Computed values

crystal & symmetry & method & shear modulus G [GPa] & tensile modulus [GPa] \\
\hline
Ti$_{4}$TaGe$_{3}$ & I4/mcm & r²SCAN & 73 & 189 \\
CuMnTe$_{4}$O$_{10}$ & P4$_{2}$/nbc & r2SCAN+U & 29 & 75 \\
RuSb & Pnma & r2SCAN+rVV10 & 61 & 162 \\
BaSi & Cmcm & r²SCAN & 21 & 53 \\
Sr$_{2}$IrZn & R3m & r2SCAN+rVV10 & 11 & 30 \\
beta-CeZnPO & - & r²SCAN & 56 & 141 \\
Sm$_{5}$Tl$_{4}$ & I4/mmm & r²SCAN & 21 & 56 \\
Ga$_{7}$Ru(BF$_{4}$)$_{8}$ & P1 & r²SCAN & 5 & 14 \\